Computed values

Formula  System  Method  Pb-Br distance (center to ligand) [Å]  Br-Pb-Br angle [degrees]
gaseous PbBr3  name: lead tribromide  ωB97X-D3(BJ)  2.557  109